Calculated properties

HSE06 hybrid DFT run on indium gallium zinc oxide in No. 10, P dopant on an O site, ordered-cation cell, O site, neighbours 3 In + 1 Zn, d_avg = 2.12 Å, M = 0 μB (q = +7), M = 1 μB (q = +6), metastable at q = +7 (remark: it has rearranged away from the named sites; one charge is never the lowest (negative U); an unsure charge correction; one vibration describes it poorly; such values missed their lab check) finished: Huang Rhys factor (charge +7, from the geometry of charge +6) = 110, effective phonon energy (charge +7, along the +7/+6 configuration coordinate) = 11 meV, effective phonon energy (charge +6, along the +7/+6 configuration coordinate) = 15 meV